{"formula": "nickel palladium tin sulfide (NiPdSn2S6)", "sg": "Cm, no. 8", "xc": "BEEF-vdW", "computed band gap [eV]": 0.71}